When the etch step *IrBr2 + *Br → IrBr3(g) (the Ir is an adatom, and takes Br from the terrace) on Ir(111) with 3.9 Br per nm² on its terrace (1.02 nm² cell) is calculated with r²SCAN+rVV10 (remark: the open-shell product is less sure), the zero-point correction to the reaction energy to the separated products is -0.02 eV. When a Ga atom (neighbours O at 1.92, 1.96, 2.02, 2.08, 2.10 and 2.21 Å; nearest metal Zn at 2.96 Å; 4.66 Å from the defect) at an O vacancy (charge +1; the missing O was bonded to 1 Ga and 2 Zn; nearest metals Zn at 1.7 Å, Ga at 1.9 Å, Zn at 2.1 Å, Ga at 3.1 Å and Ga at 3.4 Å) in amorphous Ga-Zn mixed oxide with a molar Ga-to-Zn ratio of 1:1 is calculated with r²SCAN (remark: not checked against measurements; a learned potential made the glass; this method's Ga and In couplings were 30 to 70% too small in two measured radicals; the isotropic part lacks core polarization; this form is never the stable one in HSE06), the Fermi contact term of the ⁶⁹Ga nucleus is 24.4 MHz, the ⁶⁹Ga hyperfine tensor principal component with the smallest absolute value is 23.5 MHz, the ⁶⁹Ga hyperfine principal value (intermediate in magnitude) is 23.6 MHz and the ⁶⁹Ga hyperfine principal value (largest in magnitude) is 26.2 MHz.